DFT results

As measured, CdTe (F-43m) has a = 6.477 Å (cubic). GGA-PBEsol gives zinc-blende cadmium(II) telluride an a-axis lattice constant of 6.492 Å.
GGA-PBE predicts that the (100) surface of MnVO4 (Cmmm) (9.5 Å film) has a theoretical band gap Eg of 0.00 eV.
GGA-PBEsol predicts that Si6GeC5 (Cm) has an E_mix (ref. SiGe and SiC, both Imm2) of 82.69 meV/atom.
GGA-PBEsol gives a (010)-oriented surface of In2GaP3 (indium gallium phosphide) (#44) (6.1 Å film) a theoretical direct band gap of 0.979 eV.
GGA-PBEsol gives a (001)-oriented surface of Ta2NbGe6 (tantalum niobium germanide) (#21) (6.8 Å film) a work function φ of 4.39 eV.
AM05 gives Li2TaNbO6 (lithium tantalum niobium oxide) (#148) a hole effective mass mh* harmonically averaged over directions of 1.792 m₀.
PET-OMat-S (machine-learned potential) gives the Nb-W-Co compound Nb2WCo9 (#160) a cell volume per atom of 11.9 Å³ per atom.
GGA-PBEsol predicts that La2AlGaO6 (C2/m) has a transverse elastic wave velocity in the polycrystal of 3.490 km s⁻¹ and a Debye characteristic temperature from elastic data of 518.4 K.
HSE06@PBE predicts that Ga3As2Sb (#44) has a theoretical band gap Eg of 0.80 eV.
LAK gives a neutral native hafnium interstitial (Hf_i) in ordered Hf0.5Ti0.5S2 (#164) (24-atom cell, from the pure elements) (remark: doubtful: it includes the strain energy of another functional's geometry) an E_f of -1.59 eV.
GGA-PBEsol gives a neutral titanium vacancy (VTi) in TiTaC2 (titanium tantalum carbide) (#166) (28-atom cell) an electronic density of states near the Fermi level (within about 0.4 eV) of 0.244 states/eV per atom.
LDA predicts that Al5GaP2As3Sb (#8) has a hole effective mass mh* harmonically averaged over directions of 0.260 m₀.